First-principles data

At the a dielectric-dependent hybrid with spin–orbit coupling level, the β-AlInₓGa₁₋ₓO₃ (x = 0.25)–β-(AlₓGa₁₋ₓ)₂O₃ (x = 0.625) heterointerface (substrate: β-Al₁.₂₅Ga₀.₇₅O₃(2̄01)) shows a conduction band offset Ec(second layer) − Ec(first layer) of 0.518 eV, a calculated band gap of the first layer of 5.856 eV and a calculated band gap of the second layer of 6.704 eV.
At the HSE06 with spin–orbit coupling level, the ZnS₁₋ₓTeₓ (x = 0.875)–GaP₁₋ₓSbₓ (x = 0.6875) heterointerface (substrate: InP(110)) shows a valence band offset Ev(first layer) − Ev(second layer) of -0.560 eV, a calculated band gap of the first layer of 1.898 eV and a calculated band gap of the second layer of 0.833 eV.
At the r2SCAN with hybrid band edges level, amorphous Al0.6Y0.4O1.29N0.14 on GaN (remark: a learned potential made the glass; this method failed a lab check: barrier for electrons) shows a conduction band offset Ec(insulator) − Ec(semiconductor) of 1.726 eV.
At the r2SCAN+rVV10 level, a SrSe(100) (Fm3̄m)/Sr₃SiO(010) (Pnma) stack shows a W_sep of 0.69 J m-2, a minimum interfacial distance of 2.37 Å and an interface dipole (ID) of -0.13 eV.
At the r2SCAN+rVV10 with HSE06 band edges level, the BaTe₃(001) (P4̄2₁m)/NdS₂(100) (P2₁/c) heterointerface (remark: 4f levels left out) shows a valence band offset Ev(film) − Ev(substrate) of -0.57 eV and a conduction band offset Ec(film) − Ec(substrate) of -0.20 eV.
At the a dielectric-dependent hybrid with spin–orbit coupling level, the PbZrₓHf₁₋ₓO₃ (x = 0.75)–SrₓPb₁₋ₓTiO₃ (x = 0.5) heterointerface (substrate: NdScO₃(001)) shows a valence band offset Ev(first layer) − Ev(second layer) of -0.109 eV, a calculated band gap of the first layer of 2.882 eV and a calculated band gap of the second layer of 2.633 eV.
At the r2SCAN+rVV10 level, the CdSnP₂(110) (I4̄2d)/AlInP₂(112) (P4̄m2) [zincblende (110)] heterointerface, fit 3 (remark: not checked against measurements) shows a valence band offset Ev(film) − Ev(substrate) of 0.29 eV and a conduction band offset Ec(film) − Ec(substrate) of -0.68 eV.
According to r2SCAN+rVV10, Im-3m W(100) on I-42d SiO2(001) has a minimum interfacial distance of 2.06 Å and an interface dipole (ID) of -2.14 eV.
At the r2SCAN+rVV10 with HSE06 band edges level, C2/m Gd3BiO3(100) on Imma SiB3(110) (remark: 4f levels left out) shows a valence band offset Ev(film) − Ev(substrate) of 1.54 eV and a conduction band offset Ec(film) − Ec(substrate) of -0.03 eV.
According to r2SCAN+rVV10, the Ir(111)/β-gallia-type Ga₂O₃(010) interface (remark: this method failed a lab check: a work of adhesion's change between two substrates) has a W_sep of 2.12 J m-2, a work of adhesion (limited to the metal's work of cohesion) of 2.12 J m-2 and a Young's contact angle of 106 °.
At the r2SCAN level, interfacial arsenic impurity on silicon lattice sites, PtSi(001) on Si(001) (sheet concentration of 0.84×10¹⁴ atoms/cm²) (remark: a nearly equal site gives another shift; the reference site may not be converged; an idealized interface; this method failed its lab check) shows an energy change on moving the impurity from bulk silicon to the interface of -0.82 eV, an impurity segregation energy (interface minus bulk PtSi) of -1.74 eV and an impurity energy in bulk PtSi relative to bulk silicon of 0.91 eV.
According to r2SCAN+rVV10 with dielectric-dependent hybrid r2SCAN band edges, the AlGaAs₂(112) (P4̄m2) [zincblende (110)]/CuInSe₂(110) (I4̄2d) heterointerface, fit 2 (remark: not checked against measurements) has a valence band offset Ev(film) − Ev(substrate) of -0.11 eV and a conduction band offset Ec(film) − Ec(substrate) of 0.97 eV.
According to r2SCAN+rVV10 with HSE06 band edges, KHoS₂(101̄4) (R3̄m) covered by PtSb(101̄0) (P6₃/mmc) (remark: this method failed a lab check: a barrier's change between two metals on one substrate; 4f levels left out) has a ΦBn of 1.38 eV and a ΦBp of 1.80 eV.
According to r2SCAN+rVV10, an YbIn(100) (Pm3̄m)/AlInAs₂(001) (P4̄m2) [zincblende (100)] stack has a minimum interfacial distance of 2.89 Å and an interface dipole (ID) of -0.89 eV.
According to r2SCAN+rVV10 with HSE06 band edges, P42/mnm IrO2(110) on P4/nmm Ba2OTe(001) (remark: this method failed a lab check: a barrier's change between two metals on one substrate) has a ΦBn of 1.54 eV and a ΦBp of 0.88 eV.
At the r2SCAN+rVV10 with HSE06 band edges level, the RbNdO₂(0001) (R3̄m)/Bi₂Se₃(0001) (R3̄m) heterointerface (remark: 4f levels left out) shows a valence band offset Ev(film) − Ev(substrate) of 0.51 eV.
According to r2SCAN+rVV10 with HSE06 band edges, Rh₂O₃(001) (Pbcn) covered by SrTl(110) (Pm3̄m) (remark: this method failed a lab check: a barrier's change between two metals on one substrate) has a ΦBn of 1.02 eV and a ΦBp of 1.54 eV.
According to HSE06 with r2SCAN's spin-orbit shift, a vertical SnS₂/MoTe₂ heterostructure of monolayers (remark: unreliable, as it has next to no gap) has a calculated band gap of the bottom layer of 1.367 eV and a calculated band gap of the top layer of 2.457 eV.
At the r2SCAN level, a-Al₂O₃ with a largely disordered PtSc metal gate, with 2 O/nm² at the interface (remark: a learned potential made the glass) shows an electrode work function (WF) after interface cleavage of 3.390 eV and a work per unit area to separate the interface without relaxation of 3.715 J m-2.
At the r2SCAN+rVV10 level, an InAs(110) (F4̄3m)/AgGaSe₂(101) (I4̄2d) stack shows a W_sep of 0.55 J m-2, a minimum interfacial distance of 2.42 Å and an interface dipole (ID) of -0.45 eV.
According to r2SCAN with HSE06 band edges, VIr on InP(001) (remark: this method failed its lab check) has a ΦBn of 0.16 eV and a ΦBp of 1.18 eV.
According to r2SCAN, CoSi on CdTe(001) has an energy per unit interface area of 1.82 J m-2.
At the r2SCAN+rVV10 level, the NiAl(110)/Ta₂Si(112) interface shows a W_sep of 3.31 J m-2, a work of adhesion (limited to the metal's work of cohesion) of 3.31 J m-2, a Young's contact angle of 49 ° and an interfacial distance of 1.89 Å.
At the r2SCAN+rVV10 level, a Bi₄Se₃(0001) (R3̄m)/Ca₂SnO₄(010) (Pbam) stack shows a minimum interfacial distance of 2.36 Å and an interface dipole (ID) of 1.28 eV.